DFT results

Compound & Symmetry & System & Theory & Remark & Surface energy [J/m²] \\
\hline
orthorhombic ZrWGe (001) & Pnma & 12.4 Å thick layer & HSE06 & doubtful: it includes the strain energy of another functional's geometry & 2.47 \\